Simulation summary

Al(CH3CH(CH2)CH3)2(acac) adsorbed on Al-terminated NiAl(100), acac: acetylacetonate by rev-vdW-DF2 (remark: this method missed its lab check) => adsorption energy (negative if bound) -3.43 eV, formation energy (against Al(s), CH4(g), H2O(g) and H2(g)) 5.11 eV
inward transport of P at the Si-terminated C49-TiSi$_{2}$(021) surface, axes a < c < b, 1.2 P atoms/nm², from its most stable site on the surface to that up to 2.37 Å deep by RPBE on rescaled rev-vdW-DF2 geometries (remark: not checked against measurements; the real surface would probably be partly covered by its own adatoms; the saddle leads to a state with a displaced host atom) => overall barrier (without zero-point energy) 3.73 eV